DFT results

At the PBE level, wurtzite GaSb [P6₃mc] shows an atomic volume of 30.0 Å^3/atom.